Computed values

HCOOH(ads) → HCO(ads) + OH(ads) on Mo(321) at an acac precoverage of 1.8 nm⁻², 1.67 nm² cell, acac: acetylacetonate; r²SCAN+rVV10//rev-vdW-DF2 (remark: the same calculation in rev-vdW-DF2 missed its lab check on clean surfaces' barriers; the layer has a lower arrangement that the search missed); Ea from the adsorbed reactant: 0.31 eV; reverse barrier referenced to the products adsorbed separately: 2.29 eV
splitting of surface-bound H2O2 into surface-bound OOH and one hydrogen adatom on rhodium (111) precovered with methylcyclopentadienyl at an areal density of 1.9 nm⁻², supercell area of 1.57 nm²; harmonic transition-state theory on rev-vdW-DF2 (remark: this method missed its lab check on clean surfaces' barriers; an adsorbed state may be short-lived); log10 kb (s⁻¹ per site, unit coverages) at 300 °C: 6.0
ZnO, silver–nitrogen defect pair (Ag_Zn–N_O), charge +3, spin 1/2, about Cs symmetry, nucleus: N with 1 O at 1.23 Å and 1 Ag at 2.04 Å, part of the defect and with the most spin; hybrid DFT (HSE06); principal component of A(¹⁴N) with the smallest absolute value: -4.55 MHz; ¹⁴N principal hyperfine coupling constant (middle by magnitude): -30.9 MHz; principal ¹⁴N hyperfine coupling constant of largest magnitude: 90.3 MHz; core-polarization correction to the ¹⁴N Fermi-contact hyperfine coupling: -46.9 MHz
interstitial O near the interface of Al2SiO5 on GaN(0001), 5.4 Å into the GaN from interface 2, the N face, (000-1), of GaN against Al2SiO5, bonded to 4 Ga at charge +2, bonded to 3 Ga at charge -2; TASK (remark: one site in one model; shallow levels aren't counted; includes a wider rearrangement of the stack; the defect moves or rebonds away from this site); equilibrium charge state with EF = E_VBM of GaN: 2 e; lowest-energy charge state with the Fermi level at the GaN CBM: -2 e
Si, zinc–carbon defect pair (Zn_Si–C_i), net spin moment: 0 μB for charge 0, 1 μB for charge -1, metastable defect configuration for charge 0; DD-r²SCAN + one-dimensional multiphonon theory with HSE06 coupling (remark: the same atoms are lower as another defect; other routes probably dominate; such values missed their lab check badly, and real capture can be far faster); direct non-radiative multiphonon capture cross-section for electrons at 300 K, defect initially in charge state 0: 2.8e-24 cm²
amorphous HfO2 with 6.7 OH per nm², Ta atom (bonded to 5 N, and to O of the surface) of intact adsorbed Ta(NMe2)5, coverage 0.84 per nm²; r²SCAN+rVV10 (remark: one small patch, and a learned potential made the glass; a bond of the surface opens); d_min(Ta–N): 2.02 Å; Ta-N bond length (max): 2.34 Å; Ta(adsorbate)-O(surface) bond distance: 2.05 Å; z coordinate relative to the highest non-hydrogen atom of the slab without adsorbate: 1.9 Å
4H-SiC, gold-for-silicon substitution, 4H polytype, charge -1, spin 1, on the hexagonal site of Si, about Cs symmetry, nucleus: C with 3 Si at 1.82 to 1.85 Å and 1 Au at 2.13 Å, 2.13 Å from the atom with the most spin; hybrid DFT (HSE06) (remark: the ground state is unsure); ¹³C Fermi contact term a: 17.4 MHz; anisotropic ¹³C HFC A_aniso (A∥ = A_iso + 2A_aniso): 13.6 MHz; Voronoi atomic spin population ρ: 0.312 electrons; s-orbital spin population in the atom's PAW sphere: 0.010 electrons; integrated p spin density inside the atomic PAW sphere: 0.168 electrons
Ru(10-10) with 1.1 F/nm² on the terrace, etch step *RuF3 + *F → RuF4(g) (the Ru is an adatom, and takes F from the terrace), 0.92 nm² supercell; rev-vdW-DF2//r²SCAN+rVV10 (remark: not checked against measurements; its electronic state is in doubt; r2SCAN+rVV10's magnetism here may be an artefact; the initial surface has a lower form; the open-shell product is less sure); net reaction energy after product desorption: 5.13 eV
a single Os adatom on Cu(100); transition-state theory on RPBE with r²SCAN+rVV10's prefactor (remark: the same calculation in r2SCAN+rVV10 missed its lab check on barriers; the prefactor is assumed, and may be tenfold off); Γex per path for adatom exchange with a surface atom at 25 °C: 15000 s⁻¹; Γex per path for adatom exchange with a surface atom at 100 °C: 700000 s⁻¹; Γex per path for adatom exchange with a surface atom at 250 °C: 5.7e+07 s⁻¹; Γex per path for adatom exchange with a surface atom at 400 °C: 6.6e+08 s⁻¹
amorphous In-Zn oxide (In:Zn = 1:2), Zn atom (bonded to 4 O; 2.89 Å from the defect) at an O vacancy holding one H (charge +1; as H on metal; the missing O was bonded to 3 Zn; nearest metals Zn at 1.7 Å, Zn at 1.8 Å, Zn at 2.7 Å, Zn at 2.9 Å and Zn at 3.2 Å); DFT (r2SCAN) (remark: such values missed their lab check; a learned potential made the glass; the sign means little, as η is near 1); ⁶⁷Zn quadrupolar coupling constant C_Q: -22.7 MHz; asymmetry parameter η of the electric field gradient tensor: 0.92
TaP (I41md, no. 109), structure type: NbAs; DFT (r2SCAN); Bader charge of Ta on the site beside 6 P: 1.29 e; Bader charge of P on the site beside 6 Ta: -1.29 e
the reaction cyclo[C(CH2O)CHCHCHCH]* → cyclo[C(CHO)CHCHCHCH]* + H* on Ir(100); rev-vdW-DF2; dTS(C-H), breaking bond: 1.57 Å; ν_imag of the transition state (magnitude, slab frozen): 706 cm-1; net charge on the adsorbate at the saddle point (Bader partitioning): -0.49 e; ZPE correction to Ea,fwd: -0.19 eV
MoN (Pnma), Sc on Mo's site, rich limits set by the pure elements or spontaneous vacancies, ignoring other compounds; PBEsol on r²SCAN geometries (remark: not checked against measurements; the perfect host can distort, which makes this less sure); Sc impurity formation energy in the Mo-rich limit, referenced to bulk Sc: -2.49 eV; Sc impurity formation energy in the N-rich limit, referenced to bulk Sc: -3.56 eV
rhombohedral BaTiO3 (R3m, no. 160), erbium-for-titanium substitution, chemical potentials referenced to the elemental phases; rev-vdW-DF2 with HSE06 band edges (remark: the guest's 4f shell is frozen; not checked against measurements); ΔHf (EF = E_VBM + Eg/2): 0.95 eV; favored charge state for the Fermi level at the gap center: -1 e
HfSiO4 (I41/amd, no. 141), nitrogen–silicon defect pair (N_O–Si_Hf), charge +1, atom: O with 1 N at 1.52 Å, 1 Si at 1.70 Å and 1 Hf at 2.29 Å, 1.5 Å from the defect; r²SCAN ΔSCF (remark: such values missed their lab check); O 1s core-level shift relative to the perfect crystal: 2.18 eV; initial-state O 1s binding-energy shift with respect to the pristine crystal: 2.36 eV; final-state relaxation contribution to the O 1s BE shift from the perfect-lattice value: -0.18 eV
amorphous GaZnO_x (Ga/Zn = 5/1), Ga atom (bonded to 4 O; 2.91 Å from the defect) at an O vacancy (charge +2; the missing O was bonded to 3 Ga; nearest metals Ga at 1.8 Å, Ga at 2.4 Å, Ga at 2.6 Å, Ga at 2.9 Å and Ga at 3.3 Å); DFT (r2SCAN) (remark: such values missed their lab check; a learned potential made the glass; includes a lasting rearrangement of the glass); ⁷¹Ga quadrupole coupling constant (C_Q): 25.4 MHz; asymmetry parameter η of the electric field gradient tensor: 0.73